crystal & space group & system & functional & remark & result \\
\hline
4H-SiC & - & S on the C site, 4H, hexagonal carbon site, +2 charge state, defect density 1e20 cm⁻³, electron-phonon scattering neglected & PBEsol (partly with r2SCAN force constants) + T-matrix and Boltzmann transport & the same calculation in r2SCAN missed its lab check on dopants that give free carriers; the defect's scattering is probably a little low & mean phonon-defect scattering rate τ⁻¹ at a frequency of 2 THz 0.085 ns⁻¹; mean phonon-defect scattering rate τ⁻¹ at a frequency of 3 THz 0.50 ns⁻¹; mean phonon-defect scattering rate τ⁻¹ at a frequency of 4 THz 2.0 ns⁻¹; mean phonon-defect scattering rate τ⁻¹ at a frequency of 6 THz 45 ns⁻¹; mean phonon-defect scattering rate τ⁻¹ at a frequency of 8 THz 120 ns⁻¹; mean phonon-defect scattering rate τ⁻¹ at a frequency of 12 THz 58 ns⁻¹ \\
cubic diamond (C) & - & As at a substitutional site, N_defect = 1e20 cm^-3, charge state +1, free-carrier scattering omitted & r2SCAN + T-matrix and Boltzmann transport & this method missed its lab check on dopants that give free carriers & mean phonon-defect scattering rate τ⁻¹ at a frequency of 4 THz 1.7 ns⁻¹; mean phonon-defect scattering rate τ⁻¹ at a frequency of 6 THz 16 ns⁻¹; mean phonon-defect scattering rate τ⁻¹ at a frequency of 8 THz 230 ns⁻¹; mean phonon-defect scattering rate τ⁻¹ at a frequency of 12 THz 150 ns⁻¹; mean phonon-defect scattering rate τ⁻¹ at a frequency of 16 THz 87 ns⁻¹; mean phonon-defect scattering rate τ⁻¹ at a frequency of 24 THz 88 ns⁻¹ \\
wurtzite AlN & P6_3mc & interstitial W atom, neutral point defects, number density 1·10²⁰ cm⁻³ & PBEsol (partly with r2SCAN force constants) + T-matrix and Boltzmann transport & the same calculation in r2SCAN missed its lab check; from a small supercell, whose images affect the defect strongly & mean phonon-defect scattering rate τ⁻¹ at a frequency of 2 THz 8.9 ns⁻¹; mean phonon-defect scattering rate τ⁻¹ at a frequency of 3 THz 72 ns⁻¹; mean phonon-defect scattering rate τ⁻¹ at a frequency of 4 THz 270 ns⁻¹; mean phonon-defect scattering rate τ⁻¹ at a frequency of 6 THz 250 ns⁻¹; mean phonon-defect scattering rate τ⁻¹ at a frequency of 8 THz 210 ns⁻¹; mean phonon-defect scattering rate τ⁻¹ at a frequency of 12 THz 250 ns⁻¹ \\
3C-GaP & - & B on the P site, N_defect = 1e20 cm^-3, charge state -2, free-carrier scattering omitted & PBEsol (partly with r2SCAN force constants) + T-matrix and Boltzmann transport & the same calculation in r2SCAN missed its lab check on dopants that give free carriers; the defect's scattering is probably a little low & mean phonon-defect scattering rate τ⁻¹ at a frequency of 0.5 THz 0.0019 ns⁻¹; mean phonon-defect scattering rate τ⁻¹ at a frequency of 1 THz 0.039 ns⁻¹; mean phonon-defect scattering rate τ⁻¹ at a frequency of 1.5 THz 0.20 ns⁻¹; mean phonon-defect scattering rate τ⁻¹ at a frequency of 2 THz 1.9 ns⁻¹; mean phonon-defect scattering rate τ⁻¹ at a frequency of 3 THz 42 ns⁻¹ \\
α-Al2O3 & R-3c & Ag on the Al site, 1×10²⁰ cm⁻³ defects in the -2 charge state, Ag displaced from the lattice site on relaxation, without phonon–carrier scattering & PBEsol (partly with r2SCAN force constants) + T-matrix and Boltzmann transport & the same calculation in r2SCAN missed its lab check on dopants that give free carriers; the defect's scattering is probably a little low & mean phonon-defect scattering rate τ⁻¹ at a frequency of 2 THz 7.0 ns⁻¹; mean phonon-defect scattering rate τ⁻¹ at a frequency of 3 THz 67 ns⁻¹; mean phonon-defect scattering rate τ⁻¹ at a frequency of 4 THz 270 ns⁻¹; mean phonon-defect scattering rate τ⁻¹ at a frequency of 6 THz 110 ns⁻¹; mean phonon-defect scattering rate τ⁻¹ at a frequency of 8 THz 160 ns⁻¹; mean phonon-defect scattering rate τ⁻¹ at a frequency of 12 THz 220 ns⁻¹ \\
β-Ga2O3 & C2/m & As on the Ga site, octahedral Ga position, defect charge +2, N_defect = 1 x 10^20 cm^-3, carrier scattering of phonons omitted & r2SCAN + T-matrix and Boltzmann transport & this method missed its lab check on dopants that give free carriers; the defect's scattering is probably a little low & mean phonon-defect scattering rate τ⁻¹ at a frequency of 1.5 THz 0.74 ns⁻¹; mean phonon-defect scattering rate τ⁻¹ at a frequency of 2 THz 4.0 ns⁻¹; mean phonon-defect scattering rate τ⁻¹ at a frequency of 3 THz 16 ns⁻¹; mean phonon-defect scattering rate τ⁻¹ at a frequency of 4 THz 49 ns⁻¹; mean phonon-defect scattering rate τ⁻¹ at a frequency of 6 THz 61 ns⁻¹ \\
diamond-cubic Ge & Fd-3m & Sb on Ge's site, charge +1, no free-carrier scattering, 1e20 defects/cm³ & r2SCAN + T-matrix and Boltzmann transport & this method missed its lab check on dopants that give free carriers & mean phonon-defect scattering rate τ⁻¹ at a frequency of 0.5 THz 0.0065 ns⁻¹; mean phonon-defect scattering rate τ⁻¹ at a frequency of 1 THz 0.14 ns⁻¹; mean phonon-defect scattering rate τ⁻¹ at a frequency of 1.5 THz 1.6 ns⁻¹; mean phonon-defect scattering rate τ⁻¹ at a frequency of 2 THz 22 ns⁻¹; mean phonon-defect scattering rate τ⁻¹ at a frequency of 3 THz 15 ns⁻¹; mean phonon-defect scattering rate τ⁻¹ at a frequency of 4 THz 4.4 ns⁻¹ \\
bixbyite In2O3 & - & H on the O site, N_defect = 1e20 cm^-3, charge state +1, free-carrier scattering omitted & HSE06 (partly with r2SCAN force constants) + T-matrix and Boltzmann transport & the same calculation in r2SCAN missed its lab check on dopants that give free carriers; the defect's scattering is probably a little low; rough, as an atom is too loosely held to be harmonic & mean phonon-defect scattering rate τ⁻¹ at a frequency of 0.5 THz 0.10 ns⁻¹; mean phonon-defect scattering rate τ⁻¹ at a frequency of 1 THz 2.0 ns⁻¹; mean phonon-defect scattering rate τ⁻¹ at a frequency of 1.5 THz 17 ns⁻¹; mean phonon-defect scattering rate τ⁻¹ at a frequency of 2 THz 84 ns⁻¹; mean phonon-defect scattering rate τ⁻¹ at a frequency of 3 THz 55 ns⁻¹; mean phonon-defect scattering rate τ⁻¹ at a frequency of 4 THz 48 ns⁻¹ \\
zinc-blende AlP & - & F on the P site, 1×10²⁰ cm⁻³ defects in the +2 charge state, F displaced from the lattice site on relaxation, without phonon–carrier scattering & HSE06 (partly with r2SCAN force constants) + T-matrix and Boltzmann transport & the same calculation in r2SCAN missed its lab check on dopants that give free carriers; the defect's scattering is probably a little low & mean phonon-defect scattering rate τ⁻¹ at a frequency of 1 THz 0.41 ns⁻¹; mean phonon-defect scattering rate τ⁻¹ at a frequency of 1.5 THz 2.5 ns⁻¹; mean phonon-defect scattering rate τ⁻¹ at a frequency of 2 THz 10 ns⁻¹; mean phonon-defect scattering rate τ⁻¹ at a frequency of 3 THz 100 ns⁻¹; mean phonon-defect scattering rate τ⁻¹ at a frequency of 4 THz 140 ns⁻¹; mean phonon-defect scattering rate τ⁻¹ at a frequency of 6 THz 140 ns⁻¹ \\
ZnInGaO4 & R3m & As on the In site, ordered structure, neutral charge state, defect concentration 1×10²⁰ cm⁻³ & PBEsol (partly with r2SCAN force constants) + T-matrix and Boltzmann transport & the same calculation in r2SCAN missed its lab check; the real, disordered material conducts heat much less well & mean phonon-defect scattering rate τ⁻¹ at a frequency of 0.5 THz 0.019 ns⁻¹; mean phonon-defect scattering rate τ⁻¹ at a frequency of 1 THz 0.31 ns⁻¹; mean phonon-defect scattering rate τ⁻¹ at a frequency of 1.5 THz 15 ns⁻¹; mean phonon-defect scattering rate τ⁻¹ at a frequency of 2 THz 40 ns⁻¹; mean phonon-defect scattering rate τ⁻¹ at a frequency of 3 THz 70 ns⁻¹; mean phonon-defect scattering rate τ⁻¹ at a frequency of 4 THz 48 ns⁻¹ \\
zinc-blende GeSi & F-43m & Zr on Ge's site, ordered model, neutral, Zr relaxed off the site, 1e20 defects/cm³ & HSE06 (partly with r2SCAN force constants) + T-matrix and Boltzmann transport & the same calculation in r2SCAN missed its lab check; from a small supercell, whose images affect the defect strongly; the real, disordered material conducts heat much less well & mean phonon-defect scattering rate τ⁻¹ at a frequency of 0.5 THz 0.043 ns⁻¹; mean phonon-defect scattering rate τ⁻¹ at a frequency of 1 THz 0.76 ns⁻¹; mean phonon-defect scattering rate τ⁻¹ at a frequency of 1.5 THz 5.0 ns⁻¹; mean phonon-defect scattering rate τ⁻¹ at a frequency of 2 THz 33 ns⁻¹; mean phonon-defect scattering rate τ⁻¹ at a frequency of 3 THz 120 ns⁻¹; mean phonon-defect scattering rate τ⁻¹ at a frequency of 4 THz 79 ns⁻¹ \\
wurtzite ZnO & P6_3mc & interstitial H atom, N_defect = 1e20 cm^-3, charge state +1, free-carrier scattering omitted & PBEsol (partly with r2SCAN force constants) + T-matrix and Boltzmann transport & the same calculation in r2SCAN missed its lab check on dopants that give free carriers; the defect's scattering is probably a little low; rough, as an atom is too loosely held to be harmonic & mean phonon-defect scattering rate τ⁻¹ at a frequency of 1.5 THz 130 ns⁻¹; mean phonon-defect scattering rate τ⁻¹ at a frequency of 2 THz 70 ns⁻¹; mean phonon-defect scattering rate τ⁻¹ at a frequency of 3 THz 54 ns⁻¹; mean phonon-defect scattering rate τ⁻¹ at a frequency of 4 THz 49 ns⁻¹ \\
beta-Si3N4 & - & P on the N site, N Wyckoff site 6h, neutral charge state, P displaced from the site on relaxation, defect density 1 × 10²⁰ cm⁻³ & r2SCAN + T-matrix and Boltzmann transport & this method missed its lab check; this method makes the pure crystal's conductivity far too high & mean phonon-defect scattering rate τ⁻¹ at a frequency of 2 THz 0.40 ns⁻¹; mean phonon-defect scattering rate τ⁻¹ at a frequency of 3 THz 6.3 ns⁻¹; mean phonon-defect scattering rate τ⁻¹ at a frequency of 4 THz 26 ns⁻¹; mean phonon-defect scattering rate τ⁻¹ at a frequency of 6 THz 110 ns⁻¹; mean phonon-defect scattering rate τ⁻¹ at a frequency of 8 THz 110 ns⁻¹; mean phonon-defect scattering rate τ⁻¹ at a frequency of 12 THz 95 ns⁻¹ \\
diamond cubic Si & - & interstitial Fe atom, defect charge +1, spin moment 3 μB, concentration 1·10²⁰ cm⁻³, neglecting scattering by free electrons and holes & HSE06 (partly with r2SCAN force constants) + T-matrix and Boltzmann transport & the same calculation in r2SCAN missed its lab check on dopants that give free carriers; leaves out scattering by the defect's spin or reorientation; rough, as its electronic state depends on the k-points & mean phonon-defect scattering rate τ⁻¹ at a frequency of 1 THz 0.16 ns⁻¹; mean phonon-defect scattering rate τ⁻¹ at a frequency of 1.5 THz 1.1 ns⁻¹; mean phonon-defect scattering rate τ⁻¹ at a frequency of 2 THz 7.7 ns⁻¹; mean phonon-defect scattering rate τ⁻¹ at a frequency of 3 THz 120 ns⁻¹; mean phonon-defect scattering rate τ⁻¹ at a frequency of 4 THz 95 ns⁻¹; mean phonon-defect scattering rate τ⁻¹ at a frequency of 6 THz 110 ns⁻¹ \\
zinc-blende InP & - & Ta on the In site, neutral defect with 2 unpaired electrons, concentration 1 × 10²⁰ cm⁻³ & r2SCAN + T-matrix and Boltzmann transport & this method missed its lab check; leaves out scattering by the defect's spin or reorientation & mean phonon-defect scattering rate τ⁻¹ at a frequency of 0.5 THz 0.029 ns⁻¹; mean phonon-defect scattering rate τ⁻¹ at a frequency of 1 THz 0.51 ns⁻¹; mean phonon-defect scattering rate τ⁻¹ at a frequency of 1.5 THz 3.7 ns⁻¹; mean phonon-defect scattering rate τ⁻¹ at a frequency of 2 THz 17 ns⁻¹; mean phonon-defect scattering rate τ⁻¹ at a frequency of 3 THz 10 ns⁻¹ \\
BN & F-43m & vacancy on B's site, charge -3, no free-carrier scattering, 1e20 defects/cm³ & PBEsol (partly with r2SCAN force constants) + T-matrix and Boltzmann transport & the same calculation in r2SCAN missed its lab check on dopants that give free carriers; the defect's scattering is probably a little low; a lower structure may have been missed; this charge state may not be the stable one & mean phonon-defect scattering rate τ⁻¹ at a frequency of 3 THz 0.16 ns⁻¹; mean phonon-defect scattering rate τ⁻¹ at a frequency of 4 THz 0.52 ns⁻¹; mean phonon-defect scattering rate τ⁻¹ at a frequency of 6 THz 2.7 ns⁻¹; mean phonon-defect scattering rate τ⁻¹ at a frequency of 8 THz 9.3 ns⁻¹; mean phonon-defect scattering rate τ⁻¹ at a frequency of 12 THz 71 ns⁻¹; mean phonon-defect scattering rate τ⁻¹ at a frequency of 16 THz 150 ns⁻¹ \\